Computed values

CaAg2SiSe4 (I-42m) | PBEsol | wavenumber of the lowest-lying optical phonon at the Brillouin zone centre (negative if imaginary) -41.75 cm-1
ordered GaSe0.25S0.75 (Cm) | rVV10 | wavenumber of the lowest-lying optical phonon at the Brillouin zone centre (negative if imaginary) 65.62 cm-1